Calculated properties

formula, symmetry, system, method, remark, result
In3AlAs4, P-43m, "interstitial Co, an ordered alloy", HSE06, a lower state may be missing; a further charge may be stable; this method missed its lab check, lowest thermodynamically stable charge state 0.00 e
amorphous In-Ga-Zn oxide (In:Ga:Zn = 5:1:3), -, "Zn atom (bonded to 4 O at 1.93 to 2.00 Å), defect-free, quenched sample 1", r2SCAN, such values missed their lab check; a learned potential made the glass, QCC C_Q for Zn-67 -16.4 MHz; electric-field-gradient (EFG) asymmetry η 0.63